Calculations on Sm-doped polar orthorhombic Hf0.5Zr0.5O2 (Pca2₁) with Sm on 6.25% of cation sites and charge-compensating vacancies on 1.56% of O sites (stress-free, one quasi-random Hf15Zr15Sm2O63 cell, single domain, axis 1 the long one and 3 along the polarization as counted from fluorite) with DFT-PBEsol (remark: not checked against measurements) yield a stiffness coefficient C11 of 354 GPa, a stiffness coefficient C22 of 364 GPa, a stiffness coefficient C33 of 358 GPa, a stiffness coefficient C23 of 122 GPa, a stiffness coefficient C13 of 114 GPa and a stiffness coefficient C12 of 143 GPa.

With r²SCAN+rVV10, we obtain for polar orthorhombic (Pca21) HfO2 with Tb on 12.5% of the cation sites and compensating vacancies on 3.12% of the O sites (stress-free, one quasi-random Hf28Tb4O62 cell, single domain, axis 1 the long one and 3 along the polarization as counted from fluorite) (remark: not checked against measurements) a stiffness coefficient C11 of 342 GPa, a stiffness coefficient C22 of 383 GPa, a stiffness coefficient C33 of 386 GPa, a stiffness coefficient C23 of 134 GPa, a stiffness coefficient C13 of 116 GPa and a stiffness coefficient C12 of 150 GPa.